DFT results

interstitial carbon close to the interface of nitridated SiO2 on the polar faces of 4H-SiC, 0.4 Å into the 4H-SiC from interface 1, the Si face, (0001), of 4H-SiC against nitrided SiO2, bonded to 4 Si at charge +2, bonded to 4 Si at charge -2 | HSE06 (remark: one site in one model; the defect moves or rebonds away from this site; this method missed its lab check; includes rebonding) | E_opt(0 → -1) above EV of 4H-SiC: 2.96 eV | E_rel (q: 0 → -1, after the vertical transition): 0.80 eV | E_opt(-1 → 0) above EV of 4H-SiC: 1.58 eV | E_rel (q: -1 → 0, after the vertical transition): 0.58 eV | ΔQ (0/-1): 1.8 amu^½ Å
β-Si3N4, titanium-carbon pair (TiSi–CSi), net spin moment: 0 μB for charge -2, 1 μB for charge -3, metastable defect configuration for charge -2 | DD-r2SCAN (remark: it has rearranged away from the named sites; such values missed their lab check) | emission linewidth at 0 K for electron capture by the -2 charge state: 0.58 eV | emission FWHM at 0 K for hole capture in charge state -3: 0.56 eV
H-covered 4H-SiC(0001) with one adatom bound to each topmost Si, etch step (*C)SiH3 → *CH + SiH2(g) (SiH2 leaving; once the site has reacted with 2 H2), periodic slab with a lateral area of 0.98 nm² | r2SCAN+rVV10 (remark: this method missed its lab check on desorption; may include the relief of strain in an etched pit; on the hexagonally stacked one of this polytype's two terraces) | net energy change of the reaction ending in isolated products: 1.46 eV
m-ZrO2(-111), clean surface, ligand transfer O* + CF4 → O-CF3* + F*, which hands F to a top Zr atom (originally bonded to 6 O), lateral cell area of 1.33 nm² | r2SCAN+rVV10 | TS Bader partial charge on the reacting Zr atom: 2.72 e | TS Bader partial charge on the reacting O atom: -1.13 e | TS Bader partial charge on the reacting C atom: 2.38 e | TS Bader partial charge on the reacting F atom: -0.63 e
monoclinic HfO2 (space group P21/c), Sn on Hf's site next to Sn on Hf's site, charge +1, spin 1/2, about C1 symmetry, nucleus: Hf with 7 O at 2.04 to 2.24 Å, 2.24 Å from the atom with the most spin | PBEsol on HSE06 geometries (remark: the isotropic part lacks core polarization) | isotropic component of the ¹⁷⁷Hf hyperfine tensor: -10.3 MHz | dipolar ¹⁷⁷Hf hyperfine coupling constant T (A∥ = a_iso + 2T): -0.36 MHz
RuCp2 adsorbed on fluorinated bixbyite In2O3(111), with 10.1 F per nm², molecular adsorbate, areal density 0.56 nm⁻² | r2SCAN+rVV10 (remark: the gap nearly closes, so it's sensitive to the cell and method; one of several forms of this termination) | deformation energy of the surface: 0.19 eV | energy cost of distorting the adsorbate from its free geometry to its adsorbed geometry: 0.02 eV | ΔE_int of the deformed adsorbate and slab: -1.15 eV | E_ads,nl (nonlocal dispersion part of the adsorption energy): -0.50 eV
Ge (space group Fd-3m), ordered alloy with Ti substituting for 1 of 16 Ge atoms, electrically neutral F-43m cell of Ge15Ti, shear loading along [11-2] on (111), fully relaxed apart from the imposed shear | HSE06 on r2SCAN geometries (remark: not checked against measurements; a rough estimate, from a coarse k-mesh; earlier instabilities weren't tested) | ideal shear strength (estimated at the r2SCAN peak strain): 5.44 GPa
isolated Cu adatom on Pt(100) | r2SCAN+rVV10 | adatom–Pt bond length (shortest) at the most stable site: 2.50 Å | vertical adatom height in the most favourable adsorption site, referenced to the clean surface's outermost atom: 1.49 Å | Bader charge in the ground-state adsorption site: 0.36 e | Hirshfeld spin moment (absolute value) of the adsorbed atom at its global-minimum adsorption site: 0.00 Bohr magnetons
aqueous reaction of two HF cleaving the Si-C bond of the SiC-or-SiCO cluster model Si(OH)F2-CH2SiH3, reactants plus 3 explicit H2O, preformed etchant complex conc. 1 M, associative mechanism, alt. to lowest path found | r2SCAN-D4/SMD//B3LYP-D4 (remark: this method missed its lab check) | Gibbs energy of activation at 25 °C taken as the largest increase from the reactants or any preceding minimum: 127.5 kJ mol⁻¹
pristine Rh(111), band of the skeletal bend at B bonded to two F and two Rh (mixed with the antisymmetric Rh-B stretch of B bonded to two F and two Rh; the lower in wavenumber of 2 such; one mode per cell) at the reacting site before the step F* + BF2* → BF3 (earlier: BF3 dissociates at its bond to F), lateral cell size 1.0 nm² | PBEsol (remark: not checked against measurements) | infrared intensity per cell for polarization perpendicular to the surface: 0.4 km/mol
isolated In adatom on W(110) | r2SCAN+rVV10 (remark: this method missed its lab check on barriers) | hopping diffusion barrier E_hop along the lowest-barrier direction: 0.299 eV
Si–O bond cleavage in SiH2(GeH3)-OH (a cluster model of SiGe) by HF together with H3O⁺ in aqueous solution, with 3 extra water molecules treated explicitly, 1 mol L⁻¹ preassembled etchant, via an associative pathway | ωB97M-V/SMD//B3LYP-D4 (remark: this method missed its lab check) | gas-phase electronic contribution to the activation free energy at 25 °C: -14.8 kJ mol⁻¹ | continuum solvation contribution to ΔG‡ at 25 °C: 4.5 kJ mol⁻¹ | zero-point vibrational energy (ZPVE) contribution to the Gibbs energy of activation at 25 °C: 5.1 kJ mol⁻¹ | thermal contribution to the activation enthalpy (excluding zero-point energy) at 25 °C: 0.4 kJ mol⁻¹ | entropic contribution (−TΔS‡) to the Gibbs free energy of activation at 25 °C: 50.7 kJ mol⁻¹
third saddle point along the aqueous acidic hydrolysis path of the Ge-O bond of Ge(OGeH3)(OH)2-OGeH3 (cluster model for GeO2) with H3O⁺, 3 further explicit waters, etchant at 1 mol/L, associative path; at this point: Ge-O breaks | ωB97M-V/SMD//B3LYP-D4 | Ge(central)–O(leaving) Wiberg index: 0.20 | intrinsic atomic orbital partial charge on the central germanium atom: 1.74 e | IAO charge q(O) of the leaving atom: -0.81 e
zinc-blende GaAs (space group F-43m), Cu on Ga's site next to Si on Ga's site, charge -1, atom: As with 1 Cu at 2.37 Å, 1 Si at 2.37 Å and 2 Ga at 2.46 Å, 2.4 Å from the defect | HSE06 ΔSCF on r2SCAN geometries (remark: such values missed their lab check; one k-point can split like atoms by about 0.3 eV) | ΔBE(As 3d) vs. defect-free bulk: -0.30 eV
amorphous In-Ga-Zn oxide (In:Ga:Zn = 1:4:1), In atom (bonded to 6 O; 3.21 Å from the defect) at interstitial H (charge -1; as a hydroxyl; nearest metals Ga at 2.5 Å, In at 2.7 Å, In at 2.8 Å, In at 3.2 Å and Ga at 3.2 Å) | HSE06 on r2SCAN geometries (remark: such values missed their lab check, which had only other elements; a learned potential made the glass; metals trap two of the electrons, and in HSE06 such forms are almost never as stable as charge +1) | ¹¹⁵In C_Q: 228 MHz
wurtzite AlN (space group P63mc), Hf on Al's site next to Zr on Al's site, charge 0, spin 1, about Cs symmetry, nucleus: Zr with 5 N at 2.09 to 2.79 Å, part of the defect and with the most spin | HSE06 (remark: not checked against measurements; the ground state is unsure) | quadrupole interaction constant eQV_zz/h for zirconium-91: -24.5 MHz | EFG asymmetry parameter η: 0.72
interstitial H in the near-interface region of the Al2O3/In0.5Ga0.5As(110) system, 0.3 Å into the amorphous Al2O3 from interface 2, the lower (110) face of In0.5Ga0.5As against Al2O3, bonded to 1 As at charge +1, bonded to 1 As at charge -1 | HSE06 (remark: one site in one model) | net spin moment, q = +1: 0.00 Bohr magnetons | distance from the H atom to its nearest bonded neighbor, As, in the +1 charge state: 1.512 Å | intrinsic atomic orbital (IAO) partial charge of H in charge state +1: -0.01 e
the reaction SiCl* + H* → HCl* + Si* on Ni-terminated δ-Ni2Si(100) (axes b < a < c) precovered with 15.3 Si per nm², 1.05 nm² cell | rev-vdW-DF2 (remark: the barrier may be too high, as the path starts above the reactants' lowest state) | r(Si···Cl) of the scissile bond in the transition structure: 2.62 Å | dTS(Cl-H), forming bond: 1.51 Å | imaginary frequency of the transition state (magnitude, rigid slab): 381 cm^-1 | net Bader charge of the adsorbate at the transition state: 0.06 e | E_ZPE(TS) − E_ZPE(IS): -0.12 eV
rhombohedral LaAlO3 (space group R-3c), vacancy-hafnium pair (VAl–HfAl), q = -2 | r2SCAN (remark: such values missed their lab check, which had only other elements) | initial-state La 3d core-level binding energy shift relative to the pristine crystal for an atom 2.6 Å from the defect center: -0.23 eV | initial-state Al 2p core-level binding-energy shift relative to the perfect crystal, averaged over 3 atoms 4.3 Å from the defect center: -0.46 eV | mean La 3d BE shift vs. defect-free bulk in the initial-state approximation (2 atoms 4.5 Å from the defect centre, lower-valued of 2 groups at this distance): -0.32 eV | La 3d BE shift vs. defect-free bulk in the initial-state approximation (single atom 4.5 Å from the defect centre, higher-valued of 2 environments at this distance): -0.25 eV
diamond (C), magnesium-germanium pair (MgC–GeC), N↑ − N↓ equivalent to 1 μB at q = -1 and 0 μB at q = -2 | DD-r2SCAN (remark: it has rearranged away from the named sites; the pair isn't bound at some charges; such values missed their lab check) | emission FWHM at 0 K for hole capture in charge state -2: 0.34 eV
AlN:P (wurtzite, 8.33% of anion sites substituted), stress-free Al48P4N44 supercell, coherent polarization reversal via the layered hexagonal structure | PBEsol (remark: not checked against measurements) | energy barrier to polarisation reversal, ΔEb: 316.6 meV per formula unit | total energy change on polarization reversal with the dopant configuration frozen: 0.0 meV per formula unit | spontaneous polarization Ps (half the switched charge along c): 126.1 μC cm⁻²
CoCl2(10-14) with a single CoCl2 unit added, reaction Co* + 2 Cl* + 2 H2(g) → CoH2(g) + 2 HCl(g) at the added Co atom (originally bonded to 4 Cl), lateral cell area of 1.49 nm² | rev-vdW-DF2//r2SCAN+rVV10 (remark: r2SCAN+rVV10 missed its lab check on which materials etch) | total reaction energy per atom removed: 4.53 eV
zincblende Zn0.67Mg0.33O with 8.33% Ca cation substitution, fully relaxed Zn28Mg16Ca4O48 supercell, one special quasi-random structure | r2SCAN+rVV10 (remark: not checked against measurements) | energy above the wurtzite phase: 31.6 meV per formula unit
interstitial fluorine at the coincidence boundary between Al3Sc(111) and the O-terminated (0001) surface of α-quartz SiO2, areal solute density 1/0.87 nm⁻², commensurate 3:4 surface cells, θ = 30°, ε(SiO2) = 1.7%, 1.7% | PBEsol (remark: the same calculation in r2SCAN missed its lab check; an idealized interface, with no sites tried inside the SiO2; the partner has distorted; a lower structure may exist; on the faces it's nearly two separate defects; the conductor would break within itself first; the fracture surfaces are metastable; the bare oxygen-rich face may have a lower form) | effect of solute on work of separation, per solute atom, Rice-Wang (positive = cohesion-enhancing, negative = embrittling), Al3Sc-side fracture surface carrying the solute: -0.07 eV